[r2SCAN on r2SCAN+rVV10 geometries] bare (0001)-oriented ruthenium surface, reacted Cl2 (split into 2 × Cl (on Ru)), surface concentration Γ = 0.99 nm⁻² (remark: other products may be lower): work function after adsorption = 4.96 eV
[r2SCAN on r2SCAN+rVV10 geometries] clean TiN(100) surface, intact adsorbed Si(nPr)Cl3, surface concentration Γ = 0.86 nm⁻² (remark: at best metastable, as a reacted form is lower; a bond of the surface opens): work function after adsorption = 3.33 eV
[r2SCAN on r2SCAN+rVV10 geometries] clean RuAl(110) surface, intact adsorbed Si2Cl6, surface concentration Γ = 1.00 nm⁻² (remark: at best metastable, as a reacted form is lower): work function after adsorption = 3.92 eV
[r2SCAN on r2SCAN+rVV10 geometries] bare (111)-oriented iridium surface, adsorbed atomic H, surface concentration Γ = 0.98 nm⁻²: work function after adsorption = 5.54 eV
[r2SCAN on r2SCAN+rVV10 geometries] Mo(110), with half a layer of O in threefold hollows (2×1), reacted TaCl5 (split into Cl4Ta (on Mo and O) and Cl (on Mo)), coverage 0.89 per nm² (remark: other products may be lower): work function after adsorption = 5.43 eV
[r2SCAN on r2SCAN+rVV10 geometries] clean (010)-oriented NiSi surface (Pnma convention, b shorter than a and c), reacted WF6 (split into F5W (on Si) and F (on Si)), surface concentration Γ = 0.89 nm⁻² (remark: the thin slab distorts; the surface is metastable, as it has a lower form; other products may be lower): work function after adsorption = 5.46 eV
[r2SCAN on r2SCAN+rVV10 geometries] clean NiAl(110) surface, reacted Si2Cl6 (split into Cl5Si2 (on Ni) and Cl (on Al and Ni)), surface concentration Γ = 1.08 nm⁻² (remark: other products may be lower): work function after adsorption = 5.08 eV
[r2SCAN on r2SCAN+rVV10 geometries] bare (111)-oriented rhodium surface, adsorbed product of the step Ru(dmbd)(CO)3 → Ru(dmbd)(CO)2* + CO* (dmbd = 2,3-dimethylbutadiene), surface concentration Γ = 1.01 nm⁻² (remark: the product may have lower forms): work function after adsorption = 4.68 eV
[r2SCAN on r2SCAN+rVV10 geometries] CoSi2(111) (bare, Si-Co-Si termination), reacted SiH2I2 (split into SiH2 (on Co and Si) and 2 × I (on Co and Si)), surface concentration Γ = 0.91 nm⁻² (remark: other products may be lower): work function after adsorption = 4.78 eV
[r2SCAN on r2SCAN+rVV10 geometries] pristine C54 TiSi2(001), reacted Si2Cl6 (split into Cl2Si2 (on Si and Ti), 3 × Cl (on Ti) and Cl (on Si and Ti)), surface concentration Γ = 0.64 nm⁻² (remark: the thin slab distorts; the surface is metastable, as it has a lower form; other products may be lower): work function after adsorption = 5.04 eV